DFT results

Q: What does r2SCAN give for a neutral Ni-site vacancy (VNi) (next to 6 Fe and 6 Ni) in intermetallic Fe₃PtNi₄ (space group R3̄m) (32-atom cell, from the pure elements)?
A: The ΔEf is 1.91 eV.